Calculated properties

bare alpha-Al2O3 (0001), surface Al atom (bonded to 3 O, and to Br of the adsorbate; 0.4 Å above the adsorbate-free surface's top heavy atom; one of 3 alike) beside reacted SiBr4 (split into Br3Si (on Al and O) and Br (on Al)), adsorbed at a surface density of 0.73 × 10¹⁴ per cm² by HSE06 ΔSCF on r2SCAN+rVV10 geometries (remark: its lab check passed, but had no case like this; other products may be lower) -> core-level Al 2p3/2 binding-energy shift (relative to the substrate's own line) 0.58 eV
bare NiAl(110), surface Al atom (bonded to 6 Ni and 4 Al, and to S of the adsorbate; level with the adsorbate-free surface's top heavy atom; one of 2 alike) beside reacted COS (split into CO (on Ni) and S (on Al and Ni)), coverage 1.08 per nm² by PBEsol ΔSCF on r2SCAN+rVV10 geometries (remark: its lab check passed, but had no case like this; other products may be lower) -> core-level Al 2p3/2 binding-energy shift (relative to the substrate's own line) 0.37 eV
clean RuAl(110), Al atom (bonded to 2 C, and to 2 Ru of the surface) of intact adsorbed AlHMe2, adsorbed at a surface density of 1.00 × 10¹⁴ per cm² by r2SCAN ΔSCF on r2SCAN+rVV10 geometries (remark: its lab check passed, but had no case like this; partly dissociated, with a bond stretched by over 18%; at best metastable, as a reacted form is lower) -> core-level Al 2p3/2 binding-energy shift (relative to the substrate's own line) 0.19 eV, initial-state part of the Al 2p3/2 shift (relative to the substrate's own line) -0.14 eV, final-state (screening) part of the Al 2p3/2 shift (relative to the substrate's own line) 0.33 eV
AlN(0001), with NH2 on three in four of the top Al atoms and NH3 on the rest, Al atom (bonded to 3 Cl, and to 3 N of the surface) of intact adsorbed AlCl3, coverage 1.00 per nm² by r2SCAN ΔSCF on r2SCAN+rVV10 geometries (remark: its lab check passed, but had no case like this; the slab has an unscreened polarization field; the slab's own field lowers the top's lines by roughly 0.55 eV against the substrate's) -> core-level Al 2p3/2 binding-energy shift (relative to the substrate's own line) 0.19 eV, initial-state part of the Al 2p3/2 shift (relative to the substrate's own line) -0.04 eV